| compound | case | functional | remark | d(F–Hf_surf) [Å] | H···acceptor distance of the hydrogen bond accepted from O [Å] | height z (z = 0 at the top heavy atom of the adsorbate-free surface) [Å] |
|---|---|---|---|---|---|---|
| (001)-oriented monoclinic HfO₂ after surface hydroxylation (7.6 × 10¹⁴ OH/cm² in bridging sites) | F atom (bonded to Hf of the surface; accepting an H bond from O) of reacted XeF2 (split into Xe (with no bond to the surface) and 2 × F (on Hf)), coverage 0.95 per nm² | r2SCAN+rVV10 | other products may be lower | 2.02 | 1.96 | 0.4 |